## titanium disilicide in Cmcm, #63, Mg impurity, chemical-potential range limited by precipitation of the pure elements or by vacancies forming spontaneously, without other compounds as competing phases
optB86b-vdW on r2SCAN geometries results
remark: the same calculation in r2SCAN missed its lab check
equilibrium Ea for Si-vacancy-assisted diffusion from the ground-state site, Ti-rich: 0.60 eV
Q (V_Si mechanism, equilibrium, Si-rich, from the most stable site): 1.44 eV

## the reaction MoO2(acac)2* + H* → MoO2(acac)* + Hacac* on Mo(321), Hacac: acetylacetone (enol), acac: acetylacetonate
harmonic transition-state theory on rev-vdW-DF2 results
remark: this method missed its lab check on barriers; a lower path, on which other bonds change too, may exist; the barrier may be far too high, as the path may not begin at the reactant's lowest pose; only an estimate, as no saddle converged
log10 of the forward rate constant in site⁻¹ s⁻¹ at 200 °C and unit coverages: -8.9
log10 of the forward rate constant in site⁻¹ s⁻¹ at 300 °C and unit coverages: -5.0
log10 of the forward rate constant in site⁻¹ s⁻¹ at 400 °C and unit coverages: -2.3
log10 of the reverse rate constant in s⁻¹ at 300 °C, per site at unit coverages: -8.9

## monoclinic zirconia, O-site Cl, O sublattice position coordinated by 3 Zr atoms, mean separation 2.09 Å, total spin magnetization 1 μB (charge state 0), 0 μB (charge state -1)
DD-r2SCAN results
remark: a lower electronic state was found; the host also self-traps holes; such values missed their lab check
classical (Franck-Condon) emission energy for radiative hole capture at charge -1: 4.98 eV

## wurtzite zinc oxide, defect pair of a Zn vacancy defect and the H interstitial, overall spin moment 2 μB when the defect charge is +1, 1 μB when it is 0
HISS results
remark: such barriers missed their lab check, and real ones can be far lower
Eb (Marcus), electron capture, q = +1: 0.66 eV
hole capture barrier Eb (classical, CCD, initial charge state q = 0): 0.01 eV
nonradiative hole capture barrier in the Marcus approximation, charge state 0 before capture: 0.02 eV

## single Al adatom at a B-type step on Al(111) with 50% Mg in the edge row, at every other site
transition-state theory on RPBE with r2SCAN+rVV10's prefactor results
remark: the same calculation in r2SCAN+rVV10 missed its lab check on barriers; the added element's arrangement is assumed
hop frequency per pathway for crossing the descending step at 25 °C: 210 s⁻¹
hop frequency per pathway for crossing the descending step at 100 °C: 27000 s⁻¹
hop frequency per pathway for crossing the descending step at 250 °C: 6.8e+06 s⁻¹
hop frequency per pathway for crossing the descending step at 400 °C: 1.5e+08 s⁻¹

## fluorine-terminated bixbyite-type In₂O₃(111) with a F surface density of 3.4 nm⁻², ligand transfer F* + Zn(CH3)2 → CH3* + ZnF(CH3), which hands CH3 to a top In atom (originally bonded to 3 O and 3 F), cell area 1.78 nm²
HSE06-D3(BJ)//r2SCAN+rVV10 results
remark: not checked against measurements; the reagent may bind far more strongly at the surface's O
initial-state adsorption energy E_ads (negative values indicate binding): -0.93 eV

## reaction NiCp(NO)* + H* → Ni(NO)* + CpH* on Ni(111)
harmonic transition-state theory on optB88-vdW//rev-vdW-DF2 results
remark: the same calculation in rev-vdW-DF2 missed its lab check on barriers; the path's real top is probably higher; only an estimate, as no saddle converged
log10 of the forward rate constant in site⁻¹ s⁻¹ at 200 °C and unit coverages: -0.3
log10 of the forward rate constant in site⁻¹ s⁻¹ at 300 °C and unit coverages: 1.9
log10 of the forward rate constant in site⁻¹ s⁻¹ at 400 °C and unit coverages: 3.4

## zinc-blende GaP in F-43m, Hg on Ga's site, charge 0, spin 1/2, about Cs symmetry, nucleus: Hg with 4 P at 2.47 to 2.54 Å, part of the defect, 2.54 Å from the atom with the most spin
PBEsol on HSE06 geometries results
remark: probably depends on the cell's size; sensitive to the k-mesh
spin density integrated over the atom's Voronoi cell: 0.037 electrons